Ga2TeSe (P3m1), P3m1 order with 33% unlike pairs / PBEsol+D3(BJ) (remark: doubtful: it includes the strain energy of another functional's geometry) / relative energy vs. the P3m1 ordering with 0% heteroatomic pairs: 0.744 meV/atom
MgSn3Zn2O6 (Pm) / MACE-MPA-0+D3(BJ) (machine-learned potential) (remark: without LO-TO splitting) / ω_max(Γ): 524 cm-1
NaLaTi2O6 (I-42m), +1.2% biaxial strain in the (001) plane / GGA-PBEsol / wavenumber of the lowest-lying optical phonon at the Brillouin zone centre (negative if imaginary): -109.0 cm-1 / mean clamped-ion dielectric constant: 6.626 / polarization-averaged long-wavelength refractive index: 2.574 / birefringence (n_e − n_o): 0.046
GeSi2N4 (P2_1/m, monoclinic), biaxially strained by +1% in the (100) plane / PET-OMat-S (machine-learned potential) / volume per atom: 11.4 A^3/atom
MnCdS2 (P3m1, trigonal) / PET-OMat-S (machine-learned potential) (remark: not the ground state; without LO-TO splitting) / ω_max(Γ): 296 cm-1
Ga4N3Sb (P3m1, trigonal), P = 2 GPa / r²SCAN / cell length a: 3.157 angstrom / length of lattice vector c: 13.93 angstrom / density ρ: 6.113 g cm⁻³ / average nearest-neighbor distance: 2.038 angstrom
GaInPAs (Cm, monoclinic), ε_[010] = -0.75%, uniaxial / PBE0@PBE / calculated direct band gap: 1.763 eV
Sc2AlN3 (I4/mmm), +3% uniaxial strain along [110] / r²SCAN / elastic strain energy: 8.847 meV/atom / stress along the uniaxial loading direction (positive for tension): 8.582 GPa